Simulation summary

Crystal & Space group & Case & Functional & Remark & Result \\
\hline
CoCrGa$_{2}$Ir$_{2}$Ti$_{2}$ & P-4m2 & vanadium dopant on a Cr site, 1 in 4 & r2SCAN+rVV10 & - & energy of substitution -0.82 eV \\
CuLaS$_{2}$ & Pnma & - & r2SCAN+SOC & doubtful: it includes the strain energy of another functional's geometry & ΔE$_{f}$ -1.65 eV/atom \\
β-strontium orthosilicate & - & Be dopant on a Si site (BeSi), 1 in 4 & r2SCAN+D3(BJ)-ATM & - & energy of substitution 6.07 eV \\
Au$_{6}$HfMg$_{5}$(100) surface & C2/m & 20.9 Å film & PBEsol & - & mean density of states in a window of roughly ±0.2 eV centred on E$_{F}$ 0.386 states/eV per atom \\
ordered Hf$_{0.25}$Zr$_{0.75}$S$_{1.75}$Se$_{0.25}$ & P3m1 & - & HSE06+D3(BJ) & - & calculated widest DOS gap near the Fermi level E$_{F}$ 1.202 eV; calculated E$_{LUMO}$ − E$_{HOMO}$ 1.202 eV \\
CaYZn$_{4}$(100) surface & Immm & 6.6 Å film & r²SCAN & - & calculated band gap E$_{g}$ 0.00 eV \\
CdIn7P4As3Sb & P1 & middle pair & r²SCAN & doubtful: the cells may differ in a second way, such as a distortion that only some of them made, so their differences needn't come from the stated change & pair interaction energy E$_{int}$ (negative values indicate attraction) 0.096 eV \\
AlAsSe3 & C2/m & - & DD-PBE0 & - & calculated widest DOS gap near the Fermi level E$_{F}$ 1.478 eV; calculated E$_{LUMO}$ − E$_{HOMO}$ 1.478 eV \\
Ti5Pd3 & P4/mmm & neutral Pd vacancy (site 2 of 2), 32-atom cell, Ti-rich & r²SCAN & - & defect formation enthalpy ΔH$_{f}$ 1.29 eV \\
Al$_{6}$ScZr & Fm-3m & - & PBEsol & - & mean density of states in a window of roughly ±0.4 eV centred on E$_{F}$ 0.343 states/eV per atom; ΔE$_{mix}$ vs. Pm-3m ScAl$_{3}$ and Pm-3m ZrAl$_{3}$ -8.686 meV atom⁻¹ \\
GePtSb(001) surface & P2$_{1}$/c & 8.8 Å film & LDA & - & WF 4.83 eV \\
Mo4GaS8 & F-43m & - & HSE06 & - & mean density of states in a window of roughly ±0.4 eV centred on E$_{F}$ 0.319 states/eV per atom; spin polarization near the Fermi level -68.84 %; max. atomic spin moment m$_{s}$ 0.197 Bohr magnetons \\
Rh$_{3}$VY$_{2}$ & R-3m & - & LAK & - & mean density of states in a window of roughly ±0.4 eV centred on E$_{F}$ 0.554 states/eV per atom \\
La3YSc2O9 & Cm & N substituting for O (site 3 of 9), 1 in 27 & LDA & - & calculated widest DOS gap near the Fermi level E$_{F}$ 2.309 eV; calculated E$_{LUMO}$ − E$_{HOMO}$ 0.435 eV \\
Cl$_{6}$CsI(11-20) surface & R-3m & 20.0 Å film & HSE06 & - & avg. NN distance r$_{NN}$ 2.615 angstrom; slab thickness between the outermost nuclei 18.91 angstrom; shortest nearest-neighbor distance 2.443 angstrom \\
LiMg$_{2}$ScTe$_{4}$ & Fmm2 & - & PBEsol & - & c-axis lattice parameter 12.80 angstrom; crystal density 3.840 g/cc; avg. NN distance r$_{NN}$ 2.767 angstrom; average distance between Mg and its 4 nearest neighbours 2.794 angstrom \\
AsBiNi$_{4}$Sb$_{2}$Zr$_{3}$ & I222 & - & r²SCAN & - & hole eff. mass (directional harmonic avg.) 0.505 m_e; ΔE$_{mix}$ vs. I-42m Zr$_{3}$Ni$_{4}$Bi$_{2}$Sb$_{2}$ and I-42m Zr$_{3}$Ni$_{4}$As$_{2}$Sb$_{2}$ 10.86 meV atom⁻¹ \\
MoNi$_{2}$Si$_{3}$(11-20) surface & R3m & 5.6 Å film & r²SCAN & - & mean density of states in a window of roughly ±0.2 eV centred on E$_{F}$ 0.698 states/eV per atom \\
ordered Ge$_{0.5}$Sn$_{0.5}$Se$_{0.75}$Te$_{0.25}$ & Amm2 & - & HSE06 & - & CBM effective mass 0.23 m_e \\
In$_{3}$Pt$_{2}$(10-10) surface & P-3m1 & 7.9 Å film & r²SCAN & - & mean density of states in a window of roughly ±0.2 eV centred on E$_{F}$ 0.305 states/eV per atom \\
Al$_{8}$Ge & I4/mmm & Ga dopant on an Al site (GaAl) (next to 11 Al and 1 Ge), 1 in 24 & rMS-RPBEl & - & mean density of states in a window of roughly ±0.4 eV centred on E$_{F}$ 0.423 states/eV per atom \\
β-ditantalum nitride & - & Li dopant on a Ta site (LiTa), 1 in 18 & r2SCAN+SOC & - & mean density of states in a window of roughly ±0.4 eV centred on E$_{F}$ 0.302 states/eV per atom \\
As$_{7}$Ga$_{3}$In$_{5}$N & R3 & - & r2SCAN0 & doubtful: the run may have ended in a false, metastable or unconverged electronic or spin state & calculated band gap E$_{g}$ 0.60 eV \\
PtRh$_{4}$Ta$_{5}$ & P4/mmm & - & vdW-DF3-opt1 & doubtful: it includes the strain energy of another functional's geometry & ΔE$_{f}$ -0.52 eV/atom \\
La$_{2}$NbO$_{5}$ & I4/m & Ta dopant on a Nb site (TaNb), 1 in 4 & HSE06 & - & calculated widest DOS gap near the Fermi level E$_{F}$ 2.532 eV; calculated E$_{LUMO}$ − E$_{HOMO}$ 2.532 eV \\
AgCuMg & P4/nmm & Fe dopant on a Cu site (FeCu), 1 in 8 & PBEsol & doubtful: the k-mesh, or the interpolation on it, may be too coarse & lattice parameter a 3.043 angstrom; c-axis lattice parameter 10.07 angstrom \\
β-germanium nitride & P6$_{3}$/m & Zn dopant on a Ge site (ZnGe), 1 in 18 & LDA & doubtful: it includes the strain energy of another functional's geometry & energy of substitution 3.52 eV \\
CHfW & P31m & - & HISS & - & mean density of states in a window of roughly ±0.4 eV centred on E$_{F}$ 0.307 states/eV per atom \\
AlGa$_{2}$Y$_{6}$(10-10) surface & P-62m & 13.5 Å film & HSE06 & - & mean density of states in a window of roughly ±0.2 eV centred on E$_{F}$ 0.834 states/eV per atom \\
YMnPt6 & P4/mmm & neutral Mn vacancy, 32-atom cell, from the pure elements & SevenNet-0 (machine-learned potential) & - & defect formation enthalpy ΔH$_{f}$ 1.92 eV \\
Ag$_{4}$Zn(100) surface & C2/m & 9.5 Å film & r2SCAN+SOC & doubtful: it includes the strain energy of another functional's geometry & specific surface energy 1.12 J m⁻² \\
Cu$_{4}$Si$_{2}$Ti$_{3}$ & P-62m & neutral Ti vacancy defect (VTi), 27-atom cell, from the pure elements & HSE06 & doubtful: it includes the strain energy of another functional's geometry & defect formation enthalpy ΔH$_{f}$ 3.11 eV \\